Calculated properties

1. MnCo2In in Fm-3m: HSEsol (remark: doubtful) polycrystalline shear modulus in the Voigt-Reuss-Hill approximation 64.07 GPa, Hill-averaged Young's modulus 159.3 GPa, elastic stiffness constant C11 151.4 GPa, elastic stiffness constant C12 79.67 GPa, elastic stiffness constant C44 94.45 GPa, Poisson's ratio from the Hill-averaged bulk and shear moduli 0.244
2. SrSnF6 in #148: SG4 formation enthalpy -3.03 eV/atom